DFT results

At the DFT-r2SCAN level, a single Ca impurity atom in amorphous BN with sp² bonding (charge +2 e, most stable site in each amorphous cell, cell-averaged) (remark: this method missed its lab check; the glass is a bond-switching model) shows a minimum interatomic distance to Ca of 2.36 Å.
According to DFT-r2SCAN, Ca on Al's site at the antiphase boundary on (110) in AlAs in F-43m (after sliding sideways from the ideal structure, charge -1) has a d$_{min}$(Ca–X) at the site nearest the fault plane, X = any neighboring atom of 2.897 Å and a shortest bond length of Ca in the bulk-like region away from the fault of 2.74 Å.